DFT results

crystal; symmetry; case; method; result
RhCoCuNi; Pmm2; -; PBE; "N(E) within ~0.4 eV of EF 1.287 states/eV per atom; spin polarization near EF -52.41 %; largest on-site spin moment 1.890 Bohr magnetons; E_mix (ref. RhCo2Ni and RhCu2Ni, both Pmm2) 67.92 meV/atom"
TaNb2WC2; P3m1; -; PBE; N(E) within ~0.4 eV of EF 0.371 states/eV per atom
IrO2; P42/mnm; neutral H interstitial, 24-atom cell; PBE; N(E) within ~0.4 eV of EF 0.438 states/eV per atom
TiMoSi2; Pmn21; zirconium substituting for titanium (Zr_Ti), 25% Zr substitution; PBEsol; N(E) within ~0.4 eV of EF 0.556 states/eV per atom
HfTiB2; P21/m; -; PBE; N(E) within ~0.4 eV of EF 0.537 states/eV per atom
Cd4TeS3; Pm-3m; -; r2SCAN; N(E) within ~0.4 eV of EF 0.084 states/eV per atom
Pt6CoIrSi8; Cm; -; MS2; N(E) within ~0.4 eV of EF 0.240 states/eV per atom
Ta2NbN3; P-6; neutral N vacancy, 36-atom cell; PBE; N(E) within ~0.4 eV of EF 0.197 states/eV per atom